{"formula": "amorphous indium gallium zinc oxide with an atomic ratio of In:Ga:Zn = 10:1:1", "case": "O atom (of a hydroxyl; neighbours In at 2.24 Å (which has 6 O), In at 2.28 Å (6 O), In at 2.36 Å (6 O); H at 0.974 Å; 0.97 Å from the defect) at interstitial H (charge +1; as a hydroxyl; nearest metals In at 2.5 Å, In at 2.6 Å, In at 2.7 Å, In at 2.9 Å and In at 3.1 Å)", "xc": "r2SCAN with a full core hole", "remark": "such values missed their lab check; a learned potential made the glass; includes a lasting rearrangement of the glass", "O K-edge XAS onset shift vs. the same atom in the defect-free structure [eV]": 2.14, "O K-edge XAS spectral centroid relative to that of the same atom in the absence of the defect [eV]": 1.04}